WMoO6 in P4cc, under biaxial strain of -2% in the (110) plane / PBEsol / lattice constant a 5.128 Å / lattice constant c 7.816 Å / density 6.073 g/cm³ / mean distance to the nearest neighbour 1.811 Å / shortest distance from O to its first shell of neighbours 1.716 Å / longest distance from O to its first shell of neighbours 1.900 Å
CrCS in Pmn21 / PBEsol / lattice constant a 2.890 Å / lattice constant b 5.223 Å / lattice constant c 4.273 Å / density 4.946 g/cm³ / mean distance to the nearest neighbour 1.800 Å / shortest distance from S to its first shell of neighbours 1.717 Å
AgLiCl2 in R-3m, uniaxial strain ε = -0.5% along [0001] / PBEsol / lattice constant a 3.733 Å / lattice constant c 18.38 Å / density 4.170 g/cm³ / mean distance to the nearest neighbour 2.610 Å / shortest distance from Ag to its first shell of neighbours 2.718 Å / longest distance from Ag to its first shell of neighbours 2.718 Å
Ag4Cu3Al3 in Amm2, under 10 GPa pressure / PBEsol / lattice constant a 4.375 Å / lattice constant b 2.721 Å / lattice constant c 22.92 Å / density 8.559 g/cm³ / mean distance to the nearest neighbour 2.565 Å / mean distance from the Al site to its 12 nearest neighbours 2.639 Å
RbPtNiF5 in Imma / PBE+U / lattice constant a 6.375 Å / lattice constant b 7.508 Å / lattice constant c 10.71 Å
Fe3Co4Pt in Cmmm / PBEsol / lattice constant a 6.078 Å / lattice constant b 7.855 Å / lattice constant c 3.888 Å / density 10.71 g/cm³ / mean distance to the nearest neighbour 2.431 Å / shortest distance from Pt to its first shell of neighbours 2.483 Å
W2Mo2SeTe7 in P3m1, under biaxial strain of -1% in the (0001) plane / rev-vdW-DF2 / lattice constant a 3.469 Å / lattice constant c 28.07 Å / density 8.695 g/cm³ / mean distance to the nearest neighbour 2.698 Å / shortest distance from Mo to its first shell of neighbours 2.719 Å / longest distance from Mo to its first shell of neighbours 2.721 Å
Hf2TiVO8 in Cm, uniaxial strain ε = -0.75% along [001] / r2SCAN / lattice constant a 12.64 Å / lattice constant b 3.862 Å / lattice constant c 6.686 Å / density 6.190 g/cm³ / mean distance to the nearest neighbour 1.889 Å / shortest distance from O to its first shell of neighbours 1.666 Å